Calculated properties

product complex of the gas-phase reaction Hf(N(CH3)2)4 + C6H5OH → Hf(OC6H5)(N(CH3)2)3 + HN(CH3)2, singlet; second reactant: a molecular model of a phenolic hydroxyl; surface modeled: an oxidised carbon mask, or a resist by ωB97X-D3(BJ) => r_H–N (bond formed during the reaction) 1.02 Å, Mayer bond order for the hydrogen–nitrogen bond established in the course of the reaction 0.95